Simulation summary

At the r2SCAN level, monoclinic In<sub>5</sub>AlP<sub>6</sub> (space group C2, no. 5) shows a length of lattice vector a of 13.03 Å, a lattice parameter b of 5.831 Å and a c lattice constant of 8.247 Å. At the PBEsol level, orthorhombic Fe<sub>2</sub>CoPtB<sub>2</sub> (space group Fmm2, no. 42) shows a length of lattice vector a of 4.317 Å, a lattice parameter b of 7.154 Å and a c lattice constant of 7.430 Å. According to r2SCAN, Sn<sub>In</sub> in monoclinic lithium indium diphosphate (space group P2<sub>1</sub>, no. 4) (sublattice concentration 1/4) has a length of lattice vector a of 4.902 Å, a lattice parameter b of 8.513 Å, a c lattice constant of 7.133 Å, an average distance from the dopant site to its 6 nearest neighbors of 2.226 Å and a relative variation of the volume per atom of 1.058 %. According to HSE06, P substituting for O (5-fold site) in BaO3 (space group Aea2) (8.33% P) has a length of lattice vector a of 6.286 Å, a lattice parameter b of 6.854 Å, a c lattice constant of 6.655 Å, an average distance from the dopant site to its 2 nearest neighbors of 1.572 Å and a relative variation of the volume per atom of 5.467 %. At the r2SCAN level, As<sub>Si</sub> in orthorhombic HfWSi (space group Pnma, no. 62) (sublattice concentration 1/8) shows a length of lattice vector a of 6.906 Å, a lattice parameter b of 3.511 Å, a c lattice constant of 8.154 Å, an average distance from the dopant site to its 9 nearest neighbors of 2.704 Å and a relative variation of the volume per atom of 0.353 %. At the r2SCAN level, Ge<sub>As</sub> (site 2 of 3) in monoclinic ordered InP<sub>0.2</sub>As<sub>0.6</sub>Sb<sub>0.2</sub> (space group C2, no. 5) (sublattice concentration 1/9) shows a length of lattice vector a of 6.146 Å, a lattice parameter b of 30.95 Å, a c lattice constant of 4.337 Å, an average distance from the dopant site to its 4 nearest neighbors of 2.603 Å and a relative variation of the volume per atom of 0.099 %. At the r2SCAN level, Al<sub>Ga</sub> (site 1 of 4) in monoclinic ordered GaP<sub>0.75</sub>As<sub>0.25</sub> (space group Pm, no. 6) (sublattice concentration 1/16) shows a length of lattice vector a of 6.726 Å, a lattice parameter b of 3.883 Å, a c lattice constant of 6.820 Å, an average distance from the dopant site to its 4 nearest neighbors of 2.411 Å and a relative variation of the volume per atom of 0.188 %. According to r2SCAN, monoclinic ordered Zr<sub>0.5</sub>Ti<sub>1.5</sub>VC<sub>3</sub> (space group C2/m, no. 12) has a length of lattice vector a of 10.17 Å, a lattice parameter b of 3.065 Å, a c lattice constant of 8.685 Å, a volumetric mass density of 5.540 g/cm³, an avg. NN distance r<sub>NN</sub> of 2.110 Å and a lattice angle β of the conventional cell of 115.2 degrees. At the r2SCAN level, Sr substituting for Pb in Na2PbI4 (space group Cmmm) (1 in 4) shows a length of lattice vector a of 9.131 Å, a lattice parameter b of 13.05 Å, a c lattice constant of 4.623 Å, an average distance from the dopant site to its 6 nearest neighbors of 3.275 Å and a relative variation of the volume per atom of 0.574 %. According to r2SCAN, tetragonal Ti<sub>2</sub>WGe<sub>2</sub> (space group P4/mbm, no. 127) has a length of lattice vector a of 6.636 Å and a c lattice constant of 3.515 Å. At the r2SCAN level, Zn<sub>Cd</sub> in monoclinic CdHg<sub>2</sub>STe<sub>2</sub> (space group Cm, no. 8) (sublattice concentration 1/6) shows a length of lattice vector a of 7.699 Å, a lattice parameter b of 13.41 Å, a c lattice constant of 7.308 Å, an average distance from the dopant site to its 4 nearest neighbors of 2.530 Å and a relative variation of the volume per atom of -1.288 %. At the PBEsol level, Co3Ir3MoW (space group P-6m2, #187) shows a length of lattice vector a of 5.345 Å and a c lattice constant of 4.176 Å. According to HSE06, Hf substituting for La in La2ZnTiO6 (space group P21/c) (1 in 8) has a length of lattice vector a of 5.511 Å, a lattice parameter b of 5.639 Å, a c lattice constant of 9.596 Å, an average distance from the dopant site to its 8 nearest neighbors of 2.348 Å and a relative variation of the volume per atom of -0.809 %. According to r2SCAN, In2GaP2Sb (space group Cm) (remark: doubtful: a label or description may not fit the structure that was computed) has a length of lattice vector a of 7.340 Å and a c lattice constant of 4.230 Å. According to PBEsol, Ge<sub>Sb</sub> (9-fold site) in hexagonal CaCo<sub>6</sub>Sb<sub>4</sub> (space group P-6m2, no. 187) (sublattice concentration 1/12) has a length of lattice vector a of 7.117 Å, a c lattice constant of 3.828 Å, an average distance from the dopant site to its 9 nearest neighbors of 2.386 Å and a relative variation of the volume per atom of -1.613 %. According to r2SCAN, Mg<sub>In</sub> (site 4 of 4) in monoclinic ordered In<sub>0.5</sub>Ga<sub>0.5</sub>As<sub>0.875</sub>Sb<sub>0.125</sub> (space group Pm, no. 6) (sublattice concentration 1/8) has a length of lattice vector a of 7.280 Å, a lattice parameter b of 4.142 Å, a c lattice constant of 13.88 Å, an average distance from the dopant site to its 4 nearest neighbors of 2.573 Å and a relative variation of the volume per atom of -0.814 %.